Simulation summary

Compound & Symmetry & System & Functional & Result \\
\hline
L21 Co$_2$MnGa & - & substitutional Si on the Ga site (SiGa), 1 in every 8 substituted & PBEsol & length of lattice vector a 5.623 angstrom; ⟨d⟩ from the doped site to its 8 NNs 2.378 angstrom; per-atom volume change ΔV/V$_0$ -0.527 % \\
orthorhombic K$_2$CuVS$_4$ & Fddd & - & PBE0 & calculated widest DOS gap near the Fermi level E$_F$ 3.096 eV; calculated energy gap between occupied and unoccupied states 3.096 eV \\